DFT results

| formula | system | functional | remark | harmonic normal-mode frequency [1/cm] |
|---|---|---|---|---|
| OH-terminated amorphous SiO₂ (4.1 OH nm⁻²) | band of the Si-O stretch of OH bonded to Si (mixed with the Si-O stretch of O bonded to Hf and Si; the higher in wavenumber of 2 such; one mode per cell) at the reacting site after the step O-H* + O-HfBr3* → (O)2HfBr2* + HBr (earlier: HfBr4 binds at O-H and loses Br as HBr), 1.5 nm² cell | rev-vdW-DF2 | such values missed their lab check in r2SCAN+rVV10; one small patch, and a learned potential made the glass; the product may have lower forms | 1005 |